Computed values

InBNSb (R3m) was studied in DFT (PBEsol), where its density of states within about 0.2 eV of the Fermi level equals 0.129 states/eV per atom, its shear modulus (Hill average) equals 46.77 GPa, its Young's modulus (Hill average) equals 120.7 GPa, its elastic constant C11 equals 176.1 GPa, its elastic constant C12 equals 66.58 GPa and its elastic constant C13 equals 41.61 GPa. Within DFT (PBEsol), NbMo3 (P4/mmm) (remark: without LO-TO splitting) is found to have a highest zone-center phonon of 272 cm-1.